First-principles data

r2SCAN gives Al7 As7 In1 P1 (No. 8) (at 8 GPa) a mean atomic volume of 21.2 A^3/atom. r2SCAN+rVV10 gives Al3 Co2 Hf3 Rh1 (No. 189) a mean atomic volume of 15.6 A^3/atom.